First-principles data

LAK run on BeOsGe (space group No. 107) finished: hole mass (harmonic mean over directions) = 0.259 m_e